thermal atomic layer deposition of iridium on the Ir(111) surface from Ir(EtCp)(cod) followed by H₂O₂, doses: 10 Pa for 2 s then 100 Pa for 10 s, with 5 s purges, cod: 1,5-cyclooctadiene by a mean-field microkinetic model on r²SCAN+rVV10//rev-vdW-DF2 (worse than guessing on published processes) (remark: this model missed its lab check; the model has no sink for the precursor's carbon, so any that stays limits growth; self-limited growth) => net Ir growth per cycle at 400 °C 1.3 atoms/nm²